* a-Al2O3 (7.2 OH/nm²), reaction [C6H5S]* + MoO2Cl2 → Cl* + [C6H5S]MoO2Cl at a full inhibitor layer of benzenethiol (bound by PhSH + OH* → C6H5S* + H2O; 2.7 per nm²), less one molecule per cell,, slab cell with a surface area of 1.11 nm²: rev-vdW-DF2//r2SCAN+rVV10 (remark: not checked against measurements; from a constrained structure, not a true saddle; one patch of a glass that a learned potential made; the slab has a lower form; the true top may be higher) transition-state energy (relative to the separated reactants) -0.51 eV, activation barrier (from the adsorbed state) 0.67 eV